First-principles data

Crystal  Symmetry  System  Functional  Remark  Result
t-ZrO2 (100) slab in vacuum (P42/nmc, 8 cation layers)  -  Miller indices referred to a 3.6 × 3.6 × 5.2 Å cell, 4 H2O adsorbed per 37 Å² surface cell on each side  LDA on r2SCAN+rVV10 geometries  not checked against measurements; some molecules are loosely bound and turn easily; sensitive to the arrangement of H  abs(E_vac(top face) − E_vac(bottom face)) 0.01 eV
H3O⁺-promoted hydrolysis of the Si–N bond of the Si3N4 model cluster Si(NHSiH3)(NH2)2-NH2 in water  -  microsolvated by 3 extra waters, 1 mol/L etchant, associative route  LC-ωPBE-D3(BJ)/SMD//B3LYP-D4  this method missed its lab check; ωB97M-V's Si-N barriers are far below those from measured etch rates  Δ‡G at 25 °C (greatest increase from the reactants or any preceding local minimum) 29.7 kJ mol⁻¹; log10 k (Eyring, per bond, k in s⁻¹, 25 °C, 1 M etchant) 7.6
elementary step Ta(NH)F* → Ta(HF)N* on the N termination of ε-TaN(10-11)  -  -  optB88-vdW//rev-vdW-DF2  the same calculation in rev-vdW-DF2 missed its lab check; no saddle, and the path may rise further; the top lies below the separated reactants or products  maximum energy along the proposed reaction path, relative to the adsorbed reactant 2.81 eV
t-Hf0.5Zr0.5O2 (101) slab in vacuum (P42/nmc, 5 cation layers)  -  indexed with a = 3.6 Å, b = 3.6 Å, c = 5.2 Å, alternating Hf/Zr planes, +1.5% in-plane biaxial strain, unpassivated  one-shot HSE06 on r2SCAN+rVV10 orbitals and geometries  not checked against measurements  relative energy of the identically strained bulk counterpart (unstrained monoclinic P21/c bulk taken as zero) 135.2 meV per cation
gas-phase dissociation Zr(MeCp)(OMe) → Zr(OMe) + MeCp  -  -  ωB97M-V//ωB97X-D3(BJ)  not checked against measurements  bond dissociation energy D_0 4.34 eV
surface reaction AlH(CH3)2F_ads → AlH(CH3)F_ads + CH3_ads on RuAl(100), Al termination  -  -  harmonic transition-state theory on RPBE//rev-vdW-DF2  an earlier saddle may be higher  decadic logarithm of the forward rate coefficient in s⁻¹ at 200 °C 7.2; decadic logarithm of the forward rate coefficient in s⁻¹ at 300 °C 8.2; decadic logarithm of the forward rate coefficient in s⁻¹ at 400 °C 8.8; log10 of the reverse rate coefficient in s⁻¹ per surface site at 300 °C, for unit coverages of the reacting species 5.4
antipolar orthorhombic Pbca ZrO2 with a silicon cation fraction of 6.25%  -  in-plane lattice fixed to the polar phase's (111) plane at -3% biaxial strain, most stable orientation of this phase, one Zr30Si2O64 special quasirandom structure  r2SCAN+rVV10  -  effective coordination number of Si 4.8; average bond length of Si 1.763 Å; effective coordination number of Zr 6.7; average bond length of Zr 2.127 Å; effective coordination number of O 3.1; average bond length of O 2.082 Å
adsorbed Mo cluster of 2 atoms on fluorinated alpha-Al2O3 (0001) having 15.3 F/nm² in bridging positions  -  most stable three-dimensional or standing geometry  r2SCAN+rVV10  -  shortest intracluster Mo–Mo distance 2.01 Å; d_min(F_surf) 3.00 Å; net Bader charge of the cluster 0.08 e; total Hirshfeld spin moment of the cluster 0.1 μB; adhesion energy relative to the free cluster frozen in its supported geometry (positive = bound) 0.25 eV
Si  Fd-3m  struck Si lattice atom, one simulation of a primary knock-on atom with 4 bonds to silicon, 0 K cell of 144 atoms, launched with 15.7 eV roughly 3° off [221] and 19° from head-on toward a bonded neighbor, launch line passing 0.8 Å from the silicon atom 2.2 Å ahead  r2SCAN molecular dynamics  -  E_pot(t = 3.27 fs) − E_pot(perfect crystal) 0.98 eV; E_pot(t = 5.54 fs) − E_pot(perfect crystal) 3.08 eV; E_pot(t = 8.06 fs) − E_pot(perfect crystal) 6.28 eV; E_pot(t = 11.22 fs) − E_pot(perfect crystal) 7.96 eV; E_pot(t = 16.68 fs) − E_pot(perfect crystal) 4.55 eV; E_pot(t = 24.25 fs) − E_pot(perfect crystal) 5.06 eV
pristine Ru(0001)  -  reaction [CHO2]* + Hf(NMe2)4 → NMe2* + [CHO2]Hf(NMe2)3* (Hf(NMe2)4 = tetrakis(dimethylamido)hafnium) at a full inhibitor layer of HCOOH (bound by HCOOH → CHO2* + ½ H2; 7.6 per nm²), A = 1.57 nm² per cell  r2SCAN+rVV10  an inhibitor lifts off the surface, over an unknown barrier; includes a rearrangement of the surface  partial charge of the reacting Ru atom at the transition state from Bader analysis 0.12 e; partial charge of the reacting O atom at the transition state from Bader analysis -1.29 e; partial charge of the reacting Hf atom at the transition state from Bader analysis 2.57 e; partial charge of the reacting N atom at the transition state from Bader analysis -1.12 e
gaseous BH2(OH2)  -  name: aquadihydridoboron  ωB97M-V//ωB97X-D3(BJ)  -  B 2p contribution to the hole orbital after ionisation without geometry relaxation 78 %; B 2s contribution to the hole orbital after ionisation without geometry relaxation 9 %; O 2p contribution to the hole orbital after ionisation without geometry relaxation 4 %; residual weight of the vertically ionized orbital after projecting out the occupied free-atom shells 7 %; r.m.s. radius of the orbital that loses an electron on vertical ionisation 1.5 Å
TaSi2(s) formation via TaBr5(g) + 9/2 SiH3CH3(g) → TaSi2(s) + 5/2 SiBr2(g) + 27/4 H2(g) + 9/2 CH3(g)  -  -  CCSD(T) with measured sublimation enthalpies and rev-vdW-DF2's formation energy of the solid  -  ΔH_r at 298 K 10.86 eV
Br substituting for one Ni atom at a depth of 3.3 Å in Ni/Si-terminated NiSi(010)  -  shortest axis b, longest axis c  r2SCAN+rVV10 on rescaled rev-vdW-DF2 geometries  the same calculation in rev-vdW-DF2 missed its lab check on pure metals; metastable, as a structure with a displaced host atom lies lower; reference state: metastable, as a structure with a displaced host atom lies lower  segregation energy E_seg with respect to the same type of site at a depth of 5.0 Å (negative if this site is favoured) -0.34 eV
α-quartz SiO2  P3221  vanadium substitutional on silicon, charge -1, spin 1, about C2 symmetry, nucleus: V with 4 O at 1.86 Å, part of the defect and with the most spin  HSE  not checked against measurements  vanadium-51 quadrupolar coupling C_Q -0.43 MHz; η_EFG 0.31
Hf0.5Zr0.5O2 + 6.25 at.% Fe (cation basis), orthorhombic Pbca, antipolar, with 1.56% of O sites empty to balance the dopant charge  -  no applied stress, one SQS realization with cell contents Hf15Zr15Fe2O63  HSE06 on r2SCAN+rVV10 geometries  not checked against measurements  shift of the highest occupied level from its position in the polar Pca2_1 phase, using anion alignment -0.08 eV; conduction-band-minimum shift from the polar Pca21 phase's value, anion-aligned -0.05 eV
single Au atom adsorbed on free-standing puckered GeSe monolayer  -  -  HSE  not checked against measurements  uncharged-defect formation energy (μ_Au from bulk fcc Au) 1.56 eV
Rh2Si (111)  Pnma  outer planes as cut: Rh/Rh/Si/Si at depths of 0.0/0.2/0.8/1.0 Å, axes: 5.5 × 3.9 × 7.4 Å  rev-vdW-DF2  not checked against measurements  workfunction 4.64 eV
amorphous TiO2 surface bearing 4.1 OH groups per nm²  -  reaction [C4H10O3P]H* + Hf(NMe2)4 → [C4H10O3P]Hf(NMe2)3* + HNMe2 (Hf(NMe2)4 = tetrakis(dimethylamido)hafnium) at a full inhibitor layer of butylphosphonic acid (bound by BuPO3H2 + OH* → PC4H10O3* + H2O; 3.4 per nm²), surface cell area 1.46 nm², p = 10 Pa  transition-state theory on r2SCAN+rVV10  not checked against measurements; from a constrained structure, not a true saddle; one patch of a glass that a learned potential made; the separated products may be too high; with estimated vibrations  log10 of the net rate per site in s⁻¹ at 150 °C, ignoring competing reactions 4.1; log10 of the net rate per site in s⁻¹ at 250 °C, ignoring competing reactions 3.7; log10 of the net rate per site in s⁻¹ at 350 °C, ignoring competing reactions 2.4
β-Si3N4(0001) with 6.0 OH and 6.0 NH per nm²  -  (dimethylamino)trimethylsilane adsorbed, 1.50 nm² cell  r2SCAN+rVV10  the slab has a lower form  adsorption-induced change in cell dipole moment, positive with the positive end outward 0.76 e Å; ZPE correction to the adsorption energy 0.01 eV; ΔS_ads (harmonic, 250 °C, 1 bar) -184 J/(mol K)
amorphous In-Ga-Zn oxide (In:Ga:Zn = 2:1:1)  -  99 O atoms, defect-free, quenched sample 5  LAK on r2SCAN geometries  such values missed their lab check; a learned potential made the glass  mean absolute ¹⁷O quadrupolar coupling constant C_Q over all sites 3.53 MHz; mean absolute ¹⁷O C_Q of the 56 OM3 sites (M = metal) 4.43 MHz; mean absolute ¹⁷O C_Q of the 42 OM4 sites (M = metal) 2.28 MHz
holes self-trapped as a peroxide in the +2 charge state in amorphous indium gallium oxide (In:Ga atomic ratio 2:1)  -  charge +2, as a peroxide ion, with O bonded to In at 2.17 Å, In at 2.24 Å, In at 2.30 Å, and O bonded to Ga at 1.85 Å  r²SCAN  a learned potential made the glass  interatomic distance in the O–O bond 1.471 Å; highest harmonic vibrational frequency of the defect atoms (host fixed) 897 cm⁻¹; mean q_Bader of that O -0.68 e
delafossite CoPtO2  -  geometry optimized at the r²SCAN level  HSE  -  specific Sharvin conductance, (0001) plane 0.0142 ×10¹⁵ S/m²; specific Sharvin conductance, (10-10) plane 0.398 ×10¹⁵ S/m²; specific Sharvin conductance, (11-20) plane 0.436 ×10¹⁵ S/m²; specific Sharvin conductance, (10-11) plane 0.394 ×10¹⁵ S/m²
bare Mo(110)  -  surface Mo atom (bonded to 10 Mo, and to N of the adsorbate; 0.1 Å above the adsorbate-free surface's top heavy atom) beside the adsorbed product of the step NH3 → NH2* + H* (NH3 dissociates at a bond to H), coverage 0.89 per nm²  PBEsol ΔSCF on r2SCAN+rVV10 geometries  the product may have lower forms  binding energy E_b of the molybdenum 3d5/2 level with respect to the Fermi energy after calibration to one experimental line 227.81 eV; Mo 3d5/2 core-level shift with respect to the substrate line -0.09 eV
interstitial hydrogen in amorphous InGaZnO4 quenched at 3 K/ps  -  charge -1, hydroxyl O bonded to In at 2.17, 2.18 and 2.37 Å, next O at 1.76 Å from H  r²SCAN  a learned potential made the glass; this method's wavenumbers just missed their lab check  ν_O-H (harmonic) 3193 cm⁻¹; r(O–H) 0.990 Å; Bader charge of H 0.60 e